DFT results

Crystal & Space group & Case & Theory & Modulus of rigidity (Hill average) [GPa] & E$_{VRH}$ [GPa] & Poisson's ratio (Hill) & Longitudinal wave speed c$_L$ in a polycrystal [km/s] & S-wave velocity of the polycrystalline material [km/s] & Elastic Debye temperature θ$_D$ [K] \\
\hline
BSi$_2$Ta$_3$Ti$_3$ & P31m & (2+2) SL & PET-OMAD-S (machine-learned potential) & 106.0 & 264.3 & 0.247 & 5.772 & 3.345 & 451.4 \\